Al2CO (P-6m2) by GGA-PBEsol -> ΔH_f -1.25 eV per atom
monoclinic Rb2Fe3ZnF12 (C2/m) by PBE+U -> volume 16.3 Å³/atom